Calculated properties

We ran GGA-PBEsol on a (11-20) slab of Cu₂AsCl (P3m1, trigonal) (slab thickness = 5.0 Å) and found that its computed energy gap is 0.3 eV. When the (101) surface of LaRhAsF (P4/nmm) (3.6 Å film) is calculated with PBEsol+DMFT, the computed energy gap is 0.0 eV. When a (101) slab of ZrMnGe₂ (P4/nmm, tetragonal) (slab thickness = 10.4 Å) is calculated with HSE, the computed energy gap is 0.0 eV. We ran GGA-PBEsol on MgZnS2 (Cm) and found that its computed energy gap is 2.5 eV. When Ag₂RhI₆ (R-3, rhombohedral) is calculated with HISS+SOC, the computed energy gap is 0.0 eV. We ran HSE on a (100) slab of YRh₃P (I4mm, tetragonal) (slab thickness = 3.9 Å) and found that its computed energy gap is 0.0 eV. When a (010) slab of BeZn₃SeTe₃ (Cm, monoclinic) (slab thickness = 6.2 Å) is calculated with HSE, the computed energy gap is 2.7 eV. When a (110) slab of NiO₂F (C222₁, orthorhombic) (slab thickness = 7.9 Å) is calculated with HSE (remark: doubtful: the run may have ended in a false, metastable or unconverged electronic or spin state), the computed energy gap is 0.0 eV. We ran HSE on LaY₃Ru₄Pb₄Si₄ (Cm, monoclinic) and found that its computed energy gap is 0.0 eV. When TaVPt4Ni2 (C222) is calculated with PBEsol+DMFT, the computed energy gap is 0.0 eV. When a free-standing 2D crystal of In₇GaSe₈ (R3m, rhombohedral) (2 monolayers) is calculated with rev-vdW-DF2, the computed energy gap is 1.0 eV. We ran BEEF-vdW on Sr3Mg2Al4 (C2/m) and found that its computed energy gap is 0.0 eV. We ran HISS on a (010) slab of Pd₅Se (C2/m, monoclinic) (slab thickness = 4.3 Å) and found that its computed energy gap is 0.0 eV. When Ti6CuGa2 (P-62m) is calculated with HSE12, the computed energy gap is 0.0 eV. When a (110) slab of MoPt₂Cu (P4/mmm, tetragonal) (slab thickness = 5.8 Å) is calculated with PBEsol+DMFT, the computed energy gap is 0.0 eV. When a (100) slab of Cs₄Cl₃Br (I4/mmm, tetragonal) (slab thickness = 3.5 Å) is calculated with HSE, the computed energy gap is 5.2 eV.